Computed values

Task: estimate the r²SCAN+rVV10 shifted to the HSE06 gap result for C₆H₄Cl₄GaNSTe (P1̄).
Answer: RI (long-wavelength limit) 2.11, electronic part of the relative permittivity (ε_el) 4.46, n at 589 nm 2.68, optical anisotropy Δn in the long-wavelength limit 0.719, refractive-index anisotropy at 589 nm 1.727 and threshold energy for direct absorption of 1 per micrometer 1.79 eV

Task: estimate the DFT-r2SCAN result for PdFrH₂ (Cmcm).
Answer: DOS at the Fermi level (SOC included) 0.15 per eV per atom

Q: What does DFT-r2SCAN give for Ga₂Ag₉Mg (P4/mmm)?
A: The shear elastic modulus is 22.8 GPa, the Young's modulus (Y) is 63.2 GPa, the Poisson ratio is 0.39, the theoretical density is 9.18 g/cm^3, the modulus of hydrostatic compression is 94.1 GPa and the universal anisotropic index is 4.3.

Task: estimate the r²SCAN+U result for CrSmO₃ (Pnma).
Answer: density-of-states mass of conduction electrons 4.1 m_e, N_c at 300 K 2.1e+20 cm^-3, energy of the next same-spin conduction band above the lowest conduction band 0.00 eV, m_h* 3.8 m_e, DOS effective mass m*_DOS (holes) 7.1 m_e and valence-band effective DOS at 300 K 4.7e+20 cm^-3

Task: estimate the DFT-r2SCAN result for Fe₃Mn₂V₄ (P3̄m1).
Answer: mean imaginary part of the interband dielectric function from 800 to 2500 nm 47

Task: estimate the r²SCAN+rVV10 result for NaFr₅I₆ (C2/m).
Answer: E_hull 78 meV/atom, theoretical density 4.83 g/cm^3 and formation energy with SOC -1.610 eV/atom

Task: estimate the DFT-HSE06 result for RuCoCsP₂ (I4̄m2).
Answer: theoretical electronic band gap 0.00 eV

Q: What does DFT-r2SCAN give for Ni₃YB (Imma)?
A: The V/N is 13.5 Å³/atom.

Task: estimate the r²SCAN+rVV10 result for PuFr₂I₆ (Fm3̄m).
Answer: splitting between the top valence band and the next same-spin band 0.00 eV

Q: What does r²SCAN+rVV10 give for CrCuBaTe₃ (P2₁/m)?
A: The single-crystal elastic constant C46 is -0.4 GPa.

Q: What does r²SCAN+rVV10 give for Pu₂LiCl₆ (P2₁/c)?
A: The DOS at the Fermi level (SOC included) is 1.12 per eV per atom.

Q: What does DFT-HSE06 give for AcLaI₄ (P2/m)?
A: The theoretical electronic band gap is 0.00 eV.

Task: estimate the r²SCAN+rVV10 result for C₂₆H₃₂Cl₂N₄NiO₂ (P1̄).
Answer: NN H–O separation 0.98 Å, NN N–H separation 1.01 Å, NN H–C separation 1.08 Å, NN C–C separation 1.39 Å, NN Ni–O separation 2.05 Å and NN H–Cl separation 2.13 Å

Task: estimate the r²SCAN+U+rVV10 result for W₃CsBr₃Cl₄ (P3̄1c).
Answer: NN W–Cl separation 2.50 Å, NN W–Br separation 2.58 Å, NN Cs–Br separation 3.56 Å and NN Cs–Cl separation 3.77 Å

Task: estimate the DFT-r2SCAN result for Ga₂Ag₇ (P3̄1m).
Answer: E_form 0.02 eV/atom

Task: estimate the DFT-r2SCAN result for Au₄Nb (I4/mmm).
Answer: Nb 4d orbital occupancy per atom 4.3, occupied Nb 4d band center relative to the Fermi level -2.42 eV, Au 5d orbital occupancy per atom 9.7 and occupied Au 5d band center relative to the Fermi level -4.54 eV

Q: What does DFT-r2SCAN give for ZnCo₂CrC (P4/mmm)?
A: The V/N is 10.9 Å³/atom.

Task: estimate the DFT-r2SCAN result for Ga₄Fe₃Zr₂ (Fmmm).
Answer: single-crystal elastic constant C44 86.4 GPa, single-crystal elastic constant C55 29.3 GPa and single-crystal elastic constant C66 73.1 GPa

Q: What does DFT-r2SCAN give for Ga₄CuBa₃ (Pmmn)?
A: The mean imaginary part of the interband dielectric function from 800 to 2500 nm is 25.

Q: What does DFT-r2SCAN give for SnAg₂Ca₃ (P4/mmm)?
A: The NN Ca–Ag separation is 3.19 Å and the NN Ca–Sn separation is 3.31 Å.

Task: estimate the DFT-r2SCAN result for Ca2MgCu3 (R-3m).
Answer: interband ε_2 at 3 eV 5.4 and interband ε_2 at 5 eV 4.0

Q: What does DFT-r2SCAN give for FeTaTi₃ (C2/m)?
A: The average Bader volume per Ti atom is 12.0 Å^3, the average Bader volume per Ta atom is 24.2 Å^3 and the average Bader volume per Fe atom is 18.3 Å^3.

Q: What does DFT-r2SCAN give for Hf₃InF₁₅ (R3̄c)?
A: The E_hull is 0.0 meV/atom, the E_coh is 5.64 eV/atom, the theoretical density is 6.67 g/cm^3 and the formation energy with SOC is -3.811 eV/atom.

Task: estimate the DFT-r2SCAN result for Al₃NiNb₃Si₂ (P6̄2m).
Answer: density of states at the Fermi level 0.19 per eV per atom

Q: What does DFT-r2SCAN give for the 99Ru Mössbauer effect in 6H-Ru₂CeBa₃O₉?
A: The isomer shift (IS) at the Ru site relative to Ru metal is -0.20 mm/s.

Q: What does r²SCAN+rVV10 give for PuCsBr₅ (P1̄)?
A: The average QTAIM charge of Cs is 0.87 e, the average QTAIM charge of Pu is 2.05 e and the average QTAIM charge of Br is -0.58 e.

Task: estimate the r²SCAN+rVV10 shifted to the HSE06 gap result for C₁₀H₁₈MnN₂O₈ (P2₁/c).
Answer: threshold energy for direct absorption of 1 per micrometer 3.97 eV, theoretical optical absorption onset relative to E_g 0.01 eV, threshold energy for direct absorption of 10 per micrometer 5.12 eV, absorption coefficient at 589 nm from direct transitions 0.00 per μm and theoretical maximum power conversion efficiency of a 0.5 μm thick solar cell from direct absorption 0.0 %

Task: estimate the r²SCAN+rVV10 result for Bi₆AtO₁₂ (R3̄).
Answer: ab-plane effective electron mass 7.8 m_e and m_e* along c 3.3 m_e

Task: estimate the DFT-r2SCAN result for Zn₂CuNi₄ (Immm).
Answer: E_form -0.03 eV/atom

Q: What does DFT-r2SCAN give for AlTh₂Si₂ (Immm)?
A: The density of states at the Fermi level is 0.50 per eV per atom.

Task: estimate the DFT-r2SCAN result for ScLiGe₂O₆ (P2₁/c).
Answer: size of the Sc NMR quadrupolar coupling C_Q 8.22 MHz and max. NQR freq. (Sc) 1.73 MHz

Task: estimate the r²SCAN+U result for LiCuPu2O8 (Cmmm).
Answer: electric field gradient (EFG) V_zz at lithium nuclei -0.23 ×10²¹ V/m², electric field gradient asymmetry η at the lithium nucleus 0.01, size of the Li NMR quadrupolar coupling C_Q 0.220 MHz, max. NQR freq. (Li) 0.110 MHz, electric field gradient (EFG) V_zz at copper nuclei 13.5 ×10²¹ V/m² and electric field gradient asymmetry η at the copper nucleus 0.33